Calculated properties

r2SCAN+rVV10 predicts that a rutile TiO$_2$/SnO$_2$ (101) superlattice (3:1 cation layers per repeat, no external stress) (remark: not checked against measurements; the rutile cell can't hold a distortion that may lower it) has an E$_{form}$ from 0.75 rutile-type TiO$_2$ + 0.25 rutile-type SnO$_2$ of 55.5 meV per formula unit.